Simulation summary

* Fe5CoNi2 (P1), closely spaced dopants: r²SCAN shortest Co–Co distance 2.428 Å
* Mg7CoGe6O21 (R-3), pair arrangement: intermediate: r²SCAN shortest Co–Co distance 4.002 Å